Simulation summary

RPBE//rev-vdW-DF2 gives surface-adsorbed cyclo-CH2CH2CH2CH2CHCH on Si-terminated, (10-11)-oriented hexagonal MoSi2 (remark: the same calculation in rev-vdW-DF2 missed its lab check) an Ead (negative = bound) of -0.51 eV and a ΔEf [CH4(g)/H2(g) reference] of 5.52 eV.